DFT results

Q: What does optB88-vdW//rev-vdW-DF2 give for MoOF(a) → MoF(a) + O(a) on the Mo(110) surface with a preadsorbed nitrogen density of 7.1 atoms/nm² (periodic surface cell of 1.12 square nanometres) (remark: this method puts whole depositions too far uphill; the layer rearranges into a higher form than its reference, and a lower one may exist)?
A: The energy of reaction with all species adsorbed separately is -0.63 eV.